Calculated properties

Crystal, System, Method, Remark, Result
4H-SiC (P63mc) with N on 6.25% of the Si sites (3.0×10²¹ cm⁻³), "periodic array of neutral dopants, site beside 4 C (quasi-cubic), at the undoped r2SCAN lattice, site symmetry m, no spin-orbit coupling", DFT (r2SCAN), "not checked against measurements; another form is close in energy, and other methods may prefer it; the valence band edge is ill-defined", theoretical mean energy of the lowest minority-spin impurity band in the gap (above the valence band edge) 0.18 eV; theoretical bottom of the lowest minority-spin impurity band in the gap (above the valence band edge) -0.58 eV; theoretical top of the lowest minority-spin impurity band in the gap (above the valence band edge) 0.73 eV; filling of the lowest minority-spin impurity band in the gap 100 %; share on N of the lowest minority-spin impurity band in the gap 14 %; share on N's neighbors of the lowest minority-spin impurity band in the gap 39 %
"Ga-substituted 3C-SiC (F-43m, 1.56% of the C sublattice, dopant concentration 7.6×10²⁰ cm⁻³)", "without spin-orbit coupling, periodic arrangement of neutral dopant atoms, undoped bulk r2SCAN cell dimensions", LAK on r2SCAN geometries, not checked against measurements, theoretical mean energy of the lowest minority-spin impurity band in the gap (above the valence band edge) 1.08 eV; theoretical bottom of the lowest minority-spin impurity band in the gap (above the valence band edge) 0.92 eV; theoretical top of the lowest minority-spin impurity band in the gap (above the valence band edge) 1.51 eV; filling of the lowest minority-spin impurity band in the gap 96 %; share on Ga of the lowest minority-spin impurity band in the gap 31 %; share on Ga's neighbors of the lowest minority-spin impurity band in the gap 28 %
F-43m 3C-SiC with Al impurities filling 6.25% of the C sites (N_Al = 3.0×10²¹ cm⁻³), "without spin-orbit coupling, periodic arrangement of neutral dopant atoms, undoped bulk r2SCAN cell dimensions", TASK on r2SCAN geometries, not checked against measurements; its carriers are neither clearly free nor bound; the valence band edge is ill-defined, theoretical mean energy of the lowest minority-spin impurity band in the gap (above the valence band edge) 1.09 eV; theoretical bottom of the lowest minority-spin impurity band in the gap (above the valence band edge) 0.88 eV; theoretical top of the lowest minority-spin impurity band in the gap (above the valence band edge) 1.70 eV; filling of the lowest minority-spin impurity band in the gap 96 %; share on Al of the lowest minority-spin impurity band in the gap 21 %; share on Al's neighbors of the lowest minority-spin impurity band in the gap 33 %
F-43m 3C-SiC with In impurities filling 3.12% of the C sites (N_In = 1.5×10²¹ cm⁻³), "without spin-orbit coupling, periodic arrangement of neutral dopant atoms, undoped bulk r2SCAN cell dimensions", TASK on r2SCAN geometries, not checked against measurements, theoretical mean energy of the lowest minority-spin impurity band in the gap (above the valence band edge) 1.70 eV; theoretical bottom of the lowest minority-spin impurity band in the gap (above the valence band edge) 1.55 eV; theoretical top of the lowest minority-spin impurity band in the gap (above the valence band edge) 2.03 eV; filling of the lowest minority-spin impurity band in the gap 98 %; share on In of the lowest minority-spin impurity band in the gap 31 %; share on In's neighbors of the lowest minority-spin impurity band in the gap 26 %
GaN (P63mc) with Ge on 6.25% of the N sites (2.7×10²¹ cm⁻³), "periodic array of neutral dopants, at the undoped r2SCAN lattice, no spin-orbit coupling", DFT (r2SCAN), not checked against measurements; the valence band edge is ill-defined, theoretical mean energy of the lowest minority-spin impurity band in the gap (above the valence band edge) 0.29 eV; theoretical bottom of the lowest minority-spin impurity band in the gap (above the valence band edge) -0.31 eV; theoretical top of the lowest minority-spin impurity band in the gap (above the valence band edge) 0.70 eV; filling of the lowest minority-spin impurity band in the gap 100 %; share on Ge of the lowest minority-spin impurity band in the gap 29 %; share on Ge's neighbors of the lowest minority-spin impurity band in the gap 31 %
4H-SiC (space group P6₃mc) in which Al replaces 2.08% of the C atoms (1.0×10²¹ cm⁻³), "periodic neutral impurity centers of 3m symmetry, hexagonal site with a first shell of 4 Si, pristine r2SCAN lattice vectors, non-SOC calculation", HSE06 on r2SCAN geometries, "not checked against measurements; another form is close in energy, and other methods may prefer it; the valence band edge is ill-defined", theoretical mean energy of the lowest minority-spin impurity band in the gap (above the valence band edge) 0.94 eV; theoretical bottom of the lowest minority-spin impurity band in the gap (above the valence band edge) 0.91 eV; theoretical top of the lowest minority-spin impurity band in the gap (above the valence band edge) 0.95 eV; filling of the lowest minority-spin impurity band in the gap 100 %; share on Al of the lowest minority-spin impurity band in the gap 20 %; share on Al's neighbors of the lowest minority-spin impurity band in the gap 31 %